Cs4Na2BiSb (space group P-6m2) was studied in DFT-r2SCAN, where its E_g (r2SCAN, no SOC) equals 0.70 eV.
Within DFT-r2SCAN, BaBiO2Cl (space group Cmcm) is found to have a number of electrons in occupied 5p states per Ba atom of 5.9, an occupied Ba 5p band centre relative to the VBM of -10.85 eV, a number of electrons in occupied 6s states per Bi atom of 1.6, an occupied Bi 6s band centre relative to the VBM of -8.18 eV, a number of electrons in occupied 6p states per Bi atom of 1.5 and an occupied Bi 6p band centre relative to the VBM of -2.92 eV.
LaRuGa3 (space group Pm-3m) was studied in DFT-r2SCAN, where its N_5d(E_F) of La in states/(eV·La atom) equals 0.48, its N_4f(E_F) of La in states/(eV·La atom) equals 0.094, its N_4d(E_F) of Ru in states/(eV·Ru atom) equals 0.34, its N_4s(E_F) of Ga in states/(eV·Ga atom) equals 0.002 and its N_4p(E_F) of Ga in states/(eV·Ga atom) equals 0.095.
Na2YVF8 (space group Cmmm) was studied in r2SCAN+U, where its magnetic moment per atom equals 0.17 Bohr magnetons per atom.
In5As3S3 (space group Pmm2) was studied in r2SCAN+rVV10, where its average Bader volume per In atom equals 21.6 Å³, its average Bader volume per As atom equals 32.0 Å³ and its average Bader volume per S atom equals 34.5 Å³.
Within DFT-r2SCAN, Ta5Mo4Cr (space group P4/mmm) is found to have a reflectance dip wavelength of 530 nm and a reflectance at the dip of 49 %.
Within DFT-r2SCAN, Ta4C3 (space group C2/m) is found to have a resistivity–mean free path product along the worst axis of 21.3 ×10⁻¹⁶ Ω m².
Within DFT-r2SCAN, ZrTa2B6 (space group P6/mmm) is found to have a N_4d(E_F) of Zr in states/(eV·Zr atom) of 0.34, a N_5d(E_F) of Ta in states/(eV·Ta atom) of 0.58 and a N_2p(E_F) of B in states/(eV·B atom) of 0.090.
Within DFT-r2SCAN, Zr2MoAl (space group P4/mmm) is found to have an average Bader volume per Zr atom of 15.9 Å³, an average Bader volume per Mo atom of 23.1 Å³ and an average Bader volume per Al atom of 21.4 Å³.
Within DFT-r2SCAN, BaAgGaGe2 (space group I-4m2) is found to have a mean atomic volume of 22.9 Å³ per atom.
Cu2Au (space group I4/mmm) was studied in DFT-r2SCAN, where its real part of the dielectric function at 633 nm equals -12 and its imaginary part of the dielectric function at 633 nm equals 7.8.
Sr3CaCu2O6 (space group Cm) was studied in DFT-r2SCAN, where its C44 equals 51.4 GPa, its C55 equals 53.1 GPa, its C66 equals 82.2 GPa, its C15 equals 19.6 GPa, its C25 equals 11.5 GPa and its C35 equals -4.3 GPa.
CaIn2O4 (space group Fd-3m) was studied in r2SCAN shifted to the HSE06 gap, where its n(0) equals 1.88, its ε_∞ equals 3.54, its real part of the complex refractive index at 589 nm equals 1.92, its Abbe number equals 31, its direct absorption onset at α = 1 μm⁻¹ equals 4.34 eV and its theoretical excess of the optical onset over the energy gap equals 0.77 eV.
Within DFT-r2SCAN, Sr3Ca2Mg (space group Cmmm) is found to have a g(E_F) of 1.20 per eV per atom.
monoclinic cerium tantalate was studied in r2SCAN+U, where its B/G equals 2.38, its speed of longitudinal sound waves equals 5.34 km s⁻¹, its transverse acoustic velocity equals 2.77 km s⁻¹, its Debye sound velocity v_D equals 3.10 km s⁻¹, its Debye temp. equals 388 K and its minimum lattice contribution to the thermal conductivity equals 1.1 W/mK.
BaBi2Se4 (space group Cmcm) was studied in r2SCAN+rVV10, where its occupied Se 4p band centre relative to the VBM equals -1.81 eV.